Simulation summary

RbKH2I4 (I422), +1.5% uniaxial strain along [100]; GGA-PBEsol; energy difference ΔE with respect to the unstrained lattice 0.289 meV atom⁻¹; stress along the uniaxial loading direction (positive for tension) 0.208 GPa
monoclinic MgO2Zn (No. 8), (001) in-plane biaxial strain of +0.8%; GGA-PBEsol; energy difference ΔE with respect to the unstrained lattice 0.709 meV atom⁻¹; mean biaxial stress (tension positive) 1.387 GPa
YPd4Cu2Si (R-3m), +1.5% biaxial strain in the (0001) plane; r²SCAN (remark: doubtful); energy difference ΔE with respect to the unstrained lattice 4.625 meV atom⁻¹
LaCoO3 (R-3c), +0.5% biaxial strain in the (0001) plane; PET-OMat-S (machine-learned potential); energy difference ΔE with respect to the unstrained lattice 0.349 meV atom⁻¹; mean biaxial stress (tension positive) 0.947 GPa
trigonal OSc6 (No. 162), (0001) in-plane biaxial strain of -1.2%; SevenNet-l3i5 (machine-learned potential); energy difference ΔE with respect to the unstrained lattice 3.542 meV atom⁻¹; mean biaxial stress (tension positive) -2.281 GPa
hexagonal ZnTe (zinc telluride) (No. 186), (0001) in-plane biaxial strain of -1%; PET-OMat-S (machine-learned potential); energy difference ΔE with respect to the unstrained lattice 1.730 meV atom⁻¹; mean biaxial stress (tension positive) -0.967 GPa
rhombohedral ZnCN2 (zinc carbodiimide) (No. 166), uniaxially strained by +1% along [1-100]; rev-vdW-DF2; energy difference ΔE with respect to the unstrained lattice 0.363 meV atom⁻¹; stress along the uniaxial loading direction (positive for tension) 1.165 GPa
L10 NiPt (P4/mmm), +3% shear strain between [001] and [100]; MEAM (force field); energy difference ΔE with respect to the unstrained lattice 3.997 meV atom⁻¹; τ 3.287 GPa
monoclinic Ir7Ni3 (No. 12), (001) in-plane biaxial strain of +2.25%; SevenNet-0 (machine-learned potential); energy difference ΔE with respect to the unstrained lattice 15.15 meV atom⁻¹; mean biaxial stress (tension positive) 7.792 GPa
TiVFeCo (F-43m), +1.6% biaxial strain in the (001) plane, other dimensions held; MACE-MPA-0 (machine-learned potential); energy difference ΔE with respect to the unstrained lattice 6.609 meV atom⁻¹; mean biaxial stress (tension positive) 5.179 GPa
In6AlSb7 (R3m), -2% uniaxial strain along [0001]; PBEsol+D3; energy difference ΔE with respect to the unstrained lattice 2.982 meV atom⁻¹; stress along the uniaxial loading direction (positive for tension) -1.426 GPa
tetragonal Cr5Ga2Ti (No. 115), uniaxially strained by +1.5% along [100]; PET-OMat-S (machine-learned potential); energy difference ΔE with respect to the unstrained lattice 2.130 meV atom⁻¹; stress along the uniaxial loading direction (positive for tension) 3.510 GPa
monoclinic Cr2Mn (No. 12), (010) in-plane biaxial strain of +3%; PET-OMat-S (machine-learned potential); energy difference ΔE with respect to the unstrained lattice 20.84 meV atom⁻¹; mean biaxial stress (tension positive) 9.732 GPa
rhombohedral AsB2Bi (No. 160), uniaxially strained by -2% along [11-20]; PET-MAD-S 1.6+D3(BJ) (machine-learned potential); energy difference ΔE with respect to the unstrained lattice 4.538 meV atom⁻¹; stress along the uniaxial loading direction (positive for tension) -4.346 GPa
Y2Si2O7 (Fd-3m), -1% uniaxial strain along [110]; PET-MAD-S 1.6 (machine-learned potential); energy difference ΔE with respect to the unstrained lattice 1.136 meV atom⁻¹; stress along the uniaxial loading direction (positive for tension) -3.675 GPa
Mn3FeB3C (Pm), +2.4% biaxial strain in the (001) plane, other dimensions held; PET-OMat-S (machine-learned potential); energy difference ΔE with respect to the unstrained lattice 15.16 meV atom⁻¹; mean biaxial stress (tension positive) 11.94 GPa